Computed values

PtGa$_4$ in Fmmm
functional: GGA-PBE
energy of formation: -0.3 eV per atom

Na$_2$TaNbO$_6$ in P4/mmm
functional: revPBE
remark: doubtful: it includes the strain energy of another functional's geometry
energy of formation: -2.4 eV per atom

Li$_3$SiC$_2$ in Imm2
functional: GGA-PBE
energy of formation: 0.3 eV per atom

low-temperature monoclinic bismuth phosphate
functional: SevenNet-0 (machine-learned potential)
energy of formation: -2.0 eV per atom
experiment: formation enthalpy -1173 kJ/mol, or -2.026 eV/atom (monoclinic)